DFT results

Formula	System	Theory	Remark	Em(Si_i) along [1̄01], interstitial or interstitialcy [eV]	Em(Si_i) along [12̄1], interstitial or interstitialcy [eV]
Si diffusion along the coincidence interface of Cu(111) with Si-terminated 3C-SiC(111)	matched at 13:9 surface cells, rotated by 13.9°, SiC strained by -1.4% and -1.4%	RPBE	the same calculation in r2SCAN missed its lab check; an idealized interface; may depend on the cell's width	0.79	0.79